Simulation summary

Formula	Space group	System	Method	Remark	Result
VPd$_{2}$	Immm	-	r2SCAN meta-GGA	-	N(E) within ~0.2 eV of E$_{F}$ 0.780 states/eV per atom; mean Fermi speed 4.276 10⁵ m/s
NbIr$_{4}$Al$_{5}$	P4/mmm	-	DFT (PBEsol)	-	N(E) within ~0.2 eV of E$_{F}$ 0.257 states/eV per atom
NbRh$_{2}$Al$_{3}$(110) slab	P4/mmm	8.3 Å thick film	HSEsol+SOC	-	N(E) within ~0.2 eV of E$_{F}$ 0.474 states/eV per atom
RuIr(001) slab	Pmma	4.7 Å thick film	DFT (PBEsol)	doubtful	N(E) within ~0.2 eV of E$_{F}$ 1.085 states/eV per atom